Calculated properties

formula; system; functional; result
first transition state in the aqueous cleavage of the Si-O bond of Si(CH3)3-OH (a cluster model of a low-k organosilicate) by water (helped by H3PO4); "3 further explicit waters, etchant at 1 mol/L, associative path; at this point: Si-O forms and H transfer"; B3LYP-D4/C-PCM; "Si-O distance (bond to the leaving group) 1.878 Å; magnitude of the imaginary frequency 78 cm-1; Si-O distance (forming bond) 2.313 Å; angle between the forming bond and the bond to the leaving group 176 degrees"
TS1 in water for HF breaking the Si-O linkage of Si(CH3)(OH)2-OSiH3 (cluster model for a low-k organosilicate dielectric); "2 further explicit waters, etchant at 1 mol/L, associative path; at this point: Si-F forms and 2 H transfers"; B3LYP-D4/C-PCM; "Si-O distance (bond to the leaving group) 1.742 Å; magnitude of the imaginary frequency 470 cm-1; Si-F distance (forming bond) 1.871 Å; angle between the forming bond and the bond to the leaving group 173 degrees"